{"compound": "rhombohedral CoCu5Sn6", "space_group": "R-3", "system": "(11-20) surface, t_film = 3.5 Å", "method": "r²SCAN", "work function [eV]": 4.39}
{"compound": "Cs4RhO4", "space_group": "I4/m", "method": "WC", "remark": "not the ground state; doubtful: it includes the strain energy of another functional's geometry", "formation energy [eV/atom]": -1.33}
{"compound": "D1a MoNi4", "system": "(101) surface, t_film = 6.0 Å", "method": "r²SCAN+SOC", "density of states within about 0.2 eV of the Fermi level [states/eV per atom]": 1.236}
{"compound": "CaIn2Ir4Sn4", "space_group": "I-42m", "system": "(001) surface, 9.6 Å film", "method": "SevenNet-l3i5 (machine-learned potential)", "surface energy [J/m2]": 0.64}
{"compound": "orthorhombic TiNi2CuAl2", "space_group": "Amm2", "method": "MACE-MPA-0 (machine-learned potential)", "lowest optical phonon at the zone centre (negative if imaginary) [cm⁻¹]": 30.34}
{"compound": "rhombohedral K3YCl6", "space_group": "R-3", "method": "PBEsol", "mean electronic relative permittivity": 2.509, "long-wavelength refractive index (mean over directions)": 1.584, "birefringence (extraordinary less ordinary index)": 0.020}
{"compound": "L12 MnPd3", "system": "(111) surface, t_film = 4.4 Å", "method": "PBEsol+SOC", "work function [eV]": 5.06}
{"compound": "YPt2Zn", "space_group": "P4/mmm", "system": "neutral Pt-on-Zn antisite, 32-atom cell", "method": "HSE06", "density of states within about 0.4 eV of the Fermi level [states/eV per atom]": 0.196}
{"compound": "orthorhombic PtTe5", "space_group": "Cmmm", "method": "r²SCAN", "calculated band gap [eV]": 0.00}
{"compound": "HfAt4", "space_group": "P-1", "system": "neutral At vacancy (2-fold site), 30-atom cell", "method": "HSE06+D3(BJ)", "calculated widest gap near the Fermi level [eV]": 1.091, "calculated gap between filled and empty levels [eV]": 1.045, "net spin moment of the cell [μB]": 1, "largest spin moment on one atom [μB]": 0.312}
{"compound": "trigonal YScPd", "space_group": "P31m", "method": "HSE06", "density of states within about 0.4 eV of the Fermi level [states/eV per atom]": 0.814}
{"compound": "rhombohedral Mn3Fe4", "space_group": "R3", "system": "Ru substituting for Fe (RuFe) (site 2 of 2), substitution level 1/20", "method": "PBEsol", "remark": "doubtful: the cells may differ in a second way, such as a distortion that only some of them made, so their differences needn't come from the stated change", "substitution energy [eV]": 0.42}
{"compound": "monoclinic Ag2Cu2TeO6", "space_group": "C2/m", "system": "(010) surface, t_film = 13.2 Å", "method": "r²SCAN", "remark": "not the ground state", "net magnetic moment [μB/atom]": 0.18}
{"compound": "hexagonal HfAuIn", "space_group": "P-6m2", "system": "(11-20) surface, t_film = 7.0 Å", "method": "HSE06", "calculated band gap [eV]": 0.00}
{"compound": "orthorhombic Co5Pt6Cu", "space_group": "Cmmm", "system": "(010) surface, t_film = 11.4 Å", "method": "PBEsol", "density of states within about 0.2 eV of the Fermi level [states/eV per atom]": 1.173, "spin polarisation near the Fermi level [%]": -64.22, "largest spin moment on one atom [μB]": 2.063}
{"compound": "CaY2Ag6", "space_group": "P6/mmm", "system": "(10-10) surface, 14.0 Å film", "method": "LDA", "remark": "doubtful: it includes the strain energy of another functional's geometry", "surface energy [J/m2]": 1.40}
{"compound": "orthorhombic ordered CdSe0.4Te0.6", "space_group": "Imm2", "system": "(100) surface, t_film = 6.7 Å", "method": "r²SCAN", "electron affinity [eV]": 3.76}
{"compound": "cubic ordered LaIn0.5Ga0.5", "space_group": "Fm-3m", "system": "(110) surface, t_film = 10.8 Å", "method": "r²SCAN+D3(BJ)-ATM", "work function [eV]": 2.79}
{"compound": "melilite-type Sr2CoGe2O7", "system": "neutral Co-on-Sr antisite (CoSr), 48-atom host supercell", "method": "r²SCAN", "net spin moment of the cell [μB]": 15, "largest spin moment on one atom [μB]": 2.582}
{"compound": "hexagonal Mg15Co", "space_group": "P-6m2", "system": "Zn substituting for Mg (ZnMg) (site 5 of 5), substitution level 1/45", "method": "LDA", "remark": "doubtful", "density of states within about 0.4 eV of the Fermi level [states/eV per atom]": 0.552, "net spin moment of the cell [μB]": 2.244}
{"compound": "BaMgO2", "space_group": "P3121", "method": "r²SCAN", "shear modulus (Hill average) [GPa]": 42.73, "Young's modulus (Hill average) [GPa]": 110.0, "elastic constant C11 [GPa]": 143.8, "elastic constant C12 [GPa]": 64.00, "elastic constant C13 [GPa]": 55.57, "elastic constant C33 [GPa]": 140.2}
{"compound": "tetragonal Ag2CuPTe4", "space_group": "I-4", "system": "Pd substituting for Ag (PdAg) (site 2 of 2), substitution level 1/8", "method": "PBEsol", "substitution energy [eV]": -0.08}
{"compound": "monoclinic Pt3S2Se2Te2", "space_group": "C2/m", "method": "PET-MAD-S 1.6 (machine-learned potential)", "remark": "doubtful: it relaxed to a cell whose proportions differ from the given one's by over 8%", "lowest optical phonon at the zone centre (negative if imaginary) [cm⁻¹]": 53.24}
{"compound": "SrLaAuIn", "space_group": "F-43m", "system": "Lu substituting for La, 1 in 8", "method": "PBEsol", "density of states within about 0.4 eV of the Fermi level [states/eV per atom]": 0.652}
{"compound": "La2ScPdO6", "space_group": "C2/m", "system": "neutral H interstitial, 30-atom cell, from the pure elements", "method": "r²SCAN", "formation energy [eV]": -0.38}
{"compound": "trigonal Sn4S3Se2Te3", "space_group": "P3m1", "system": "neutral vacant Sn site (VSn) (site 2 of 4), 36-atom host supercell", "method": "LDA", "density of states within about 0.4 eV of the Fermi level [states/eV per atom]": 0.228}
{"compound": "monoclinic InGa2BP4", "space_group": "Pm", "method": "r²SCAN+D3(BJ)", "remark": "doubtful: it includes the strain energy of another functional's geometry", "formation energy [eV/atom]": -0.29}
{"compound": "tetragonal Pt4AgZn5", "space_group": "P4/mmm", "system": "(110) surface, t_film = 8.0 Å", "method": "r²SCAN+SOC", "work function [eV]": 4.68}
{"compound": "FeCo3N4", "space_group": "P-43m", "method": "r²SCAN", "density of states within about 0.4 eV of the Fermi level [states/eV per atom]": 0.660}
{"compound": "GeSe", "system": "Al substituting for Ge (AlGe) in a sheet, with 6.25% aluminum", "method": "HISS", "calculated widest gap near the Fermi level [eV]": 2.001, "calculated gap between filled and empty levels [eV]": 2.001, "net spin moment of the cell [μB]": 1, "largest spin moment on one atom [μB]": 0.251}
{"compound": "orthorhombic Rb2CuTaSe4", "space_group": "Fddd", "system": "(010) surface, t_film = 6.9 Å", "method": "HSE06", "mean distance to the nearest neighbour [Å]": 2.632, "distance between the film's outermost nuclei [Å]": 5.471, "shortest distance between two atoms [Å]": 2.386}
{"compound": "tetragonal BaMgAu2Zn", "space_group": "I-4m2", "system": "(100) surface, t_film = 8.7 Å", "method": "HISS", "calculated band gap [eV]": 0.00}